With DD-r2SCAN, we obtain for P at the Si position neighboring a missing O atom in low quartz (silica) (net magnetization 0 μB (q = +3), 1 μB (q = +2), metastable geometry for q = +3) (remark: the pair isn't bound at some charges; an unsure charge correction; such values missed their lab check) a vertical photoluminescence energy for electron capture at charge +3 of 5.27 eV and a vertical valence-band-to-defect transition energy, initial charge +3 of 5.31 eV.
Calculations on In on Zr's site in monoclinic ZrO2 [P21/c] (net spin 1 μB at charge 0 and 0 μB at charge -1) with r²SCAN (remark: the same atoms are lower as another defect; depends on the cell's size; such energies were too low in their lab check) yield a vertical photoluminescence energy for electron capture at charge 0 of 3.77 eV.
With DD-r2SCAN, we obtain for Au at the Si position in 4H-silicon carbide [#186] (at a hexagonal (h) Si lattice site, total spin moment 1 μB in the -2 charge state and 0 μB in the -3 charge state) (remark: such values missed their lab check) a vertical photoluminescence energy for electron capture at charge -2 of 0.40 eV, an E<sub>opt</sub> (vertical), electron photoionization to the conduction band from charge -3 of 0.92 eV, an E<sub>em</sub>^vert (h⁺ capture, initial q = -3) of 2.58 eV and a vertical valence-band-to-defect transition energy, initial charge -2 of 3.10 eV.
With HSE06, we obtain for Mo at the Hf position in baddeleyite-type hafnia (net spin moment: 0 μB for charge +2, 1 μB for charge +1) (remark: such energies were too low in their lab check) a vertical photoluminescence energy for electron capture at charge +2 of 2.82 eV and an E<sub>opt</sub> (vertical), electron photoionization to the conduction band from charge +1 of 4.69 eV.
Calculations on Os at the Ga position in hexagonal gallium nitride (net spin moment: 2 μB for charge +3, 1 μB for charge +2) with r²SCAN (remark: such energies were too low in their lab check) yield a vertical photoluminescence energy for electron capture at charge +3 of 1.83 eV and a vertical valence-band-to-defect transition energy, initial charge +3 of 0.54 eV.
Calculations on S on Si's site next to Sn on Si's site in diamond cubic Si [Fd-3m] (net spin 0 μB at charge +2 and 1 μB at charge +1) with DD-r2SCAN (remark: such values missed their lab check) yield a vertical photoluminescence energy for electron capture at charge +2 of 0.57 eV, an E<sub>opt</sub> (vertical), electron photoionization to the conduction band from charge +1 of 0.65 eV, an E<sub>em</sub>^vert (h⁺ capture, initial q = +1) of 0.50 eV and a vertical valence-band-to-defect transition energy, initial charge +2 of 0.58 eV.
Calculations on Se on O's site in InGaZnO4 [P2/m] (with its cations ordered, on the O site with 2 Ga + 2 Zn neighbours at a mean 2.03 Å, net spin 1 μB at charge +1 and 0 μB at charge 0, in a metastable form at charge 0) with HISS (remark: one charge is never the lowest (negative U); such values missed their lab check) yield a vertical photoluminescence energy for electron capture at charge +1 of 1.48 eV, an E<sub>opt</sub> (vertical), electron photoionization to the conduction band from charge 0 of 3.22 eV, an E<sub>em</sub>^vert (h⁺ capture, initial q = 0) of 0.82 eV and a vertical valence-band-to-defect transition energy, initial charge +1 of 2.57 eV.
Calculations on Ru on Al's site in wurtzite AlN [P63mc] (net spin 0 μB at charge +1 and 1 μB at charge 0) with DD-r2SCAN (remark: such values missed their lab check) yield a vertical photoluminescence energy for electron capture at charge +1 of 2.67 eV, an E<sub>opt</sub> (vertical), electron photoionization to the conduction band from charge 0 of 4.32 eV, an E<sub>em</sub>^vert (h⁺ capture, initial q = 0) of 2.33 eV and a vertical valence-band-to-defect transition energy, initial charge +1 of 3.98 eV.
With DD-r2SCAN, we obtain for B at the Si position in β-silicon nitride (net spin moment: 1 μB for charge 0, 0 μB for charge -1) (remark: such values missed their lab check) a vertical photoluminescence energy for electron capture at charge 0 of 4.42 eV, an E<sub>opt</sub> (vertical), electron photoionization to the conduction band from charge -1 of 6.44 eV, an E<sub>em</sub>^vert (h⁺ capture, initial q = -1) of 0.51 eV and a vertical valence-band-to-defect transition energy, initial charge 0 of 2.53 eV.
With DD-r2SCAN, we obtain for Cu at the Hf position in ordered Hf<sub>0.5</sub>Zr<sub>0.5</sub>O<sub>2</sub> [#7] (net spin moment: 1 μB for charge -2, 0 μB for charge -3) (remark: the host also self-traps holes; such values missed their lab check) an E<sub>em</sub>^vert (h⁺ capture, initial q = -3) of 3.17 eV and a vertical valence-band-to-defect transition energy, initial charge -2 of 5.59 eV.
Calculations on As on O's site in beta-Ga2O3 [C2/m] (on the O site with 3 Ga neighbours at a mean 1.87 Å, net spin 1 μB at charge +2 and 0 μB at charge +1, in a metastable form at charge +2) with HSE06 (remark: one charge is never the lowest (negative U); such energies were too low in their lab check) yield a vertical photoluminescence energy for electron capture at charge +2 of 1.73 eV and an E<sub>opt</sub> (vertical), electron photoionization to the conduction band from charge +1 of 3.97 eV.
With DD-r2SCAN, we obtain for interstitial Au in α-Al2O3 [R-3c] (net spin 0 μB at charge +1 and 1 μB at charge 0, in a metastable form at charge +1) (remark: one charge is never the lowest (negative U); such values missed their lab check) a vertical photoluminescence energy for electron capture at charge +1 of 1.80 eV, an E<sub>opt</sub> (vertical), electron photoionization to the conduction band from charge 0 of 4.86 eV, an E<sub>em</sub>^vert (h⁺ capture, initial q = 0) of 5.29 eV and a vertical valence-band-to-defect transition energy, initial charge +1 of 8.35 eV.